Computed values

Compound & Space group & System & Method & Result \\
\hline
rock-salt yttrium monosulfide & - & point defect Se_S, x_Se = 12.5% & r²SCAN & electronic density of states near the Fermi level (within about 0.4 eV) 0.415 states/eV per atom \\
Al4Pd3Ca2Ge & P-4m2 & point defect Si_Al (site 3 of 3), x_Si = 12.5% & GAM & electronic density of states near the Fermi level (within about 0.4 eV) 0.438 states/eV per atom \\
Pd2P & Cmc2_1 & - & HISS & electronic density of states near the Fermi level (within about 0.4 eV) 0.223 states/eV per atom \\
B20 NiSi & P213 & V substituting for Ni, 1 in 16 & r²SCAN & electronic density of states near the Fermi level (within about 0.4 eV) 0.286 states/eV per atom \\
Cr2MoCo5 & Cmmm & - & SCAN+rVV10 & electronic density of states near the Fermi level (within about 0.4 eV) 1.182 states/eV per atom \\
MnHf2O3 & P-62c & - & LDA & electronic density of states near the Fermi level (within about 0.4 eV) 0.343 states/eV per atom; maximum atom-resolved spin moment 3.543 μ_B \\
Al2Ag3La & P6/mmm & point defect Au_Ag, x_Au = 16.7% & HSE12s & electronic density of states near the Fermi level (within about 0.4 eV) 0.454 states/eV per atom \\
In2ScYN4 & Cmmm & point defect Sc_Y^0, periodic cell with 32 atoms & PBEsol & electronic density of states near the Fermi level (within about 0.4 eV) 0.079 states/eV per atom \\
Zn4CuCa2Si3 & C222 & - & PBEsol & electronic density of states near the Fermi level (within about 0.4 eV) 0.267 states/eV per atom \\
Mg3LaRh8 & Cm & neutral Mg-on-Rh antisite (site 2 of 4), 36-atom cell & r²SCAN & electronic density of states near the Fermi level (within about 0.4 eV) 0.772 states/eV per atom \\
In3AgTi4 & Fmmm & point defect Al_In (next to 4 Ag and 8 Ti), sublattice concentration 1/12 & HSE06 & electronic density of states near the Fermi level (within about 0.4 eV) 0.709 states/eV per atom \\
AlAgZr & P31m & point defect Zr_Al^0, periodic cell with 27 atoms & r²SCAN & electronic density of states near the Fermi level (within about 0.4 eV) 0.677 states/eV per atom \\
Ga4Ni3IrY2 & C222 & point defect Co_Ni (4-fold site), sublattice concentration 1/9 & HSE06 & electronic density of states near the Fermi level (within about 0.4 eV) 0.439 states/eV per atom \\
W3TaS5Te3 & Pm & point defect Ta_Te^0 (site 2 of 3), periodic cell with 24 atoms & BEEF-vdW & electronic density of states near the Fermi level (within about 0.4 eV) 0.172 states/eV per atom \\
Co9MoTa2 & P4/mmm & - & r2SCAN-L & electronic density of states near the Fermi level (within about 0.4 eV) 0.880 states/eV per atom \\
TaTi2HfN4 & P3m1 & - & r2SCAN+D3(BJ) & electronic density of states near the Fermi level (within about 0.4 eV) 0.360 states/eV per atom \\